First-principles data

HfZrSiGeO₈ (space group I4̄m2) by HSE06 (remark: doubtful: it includes the strain energy of another functional's geometry) => mixing enthalpy with respect to I4̄m2 HfZrGe₂O₈ and I4̄m2 HfZrSi₂O₈ 5.542 meV atom⁻¹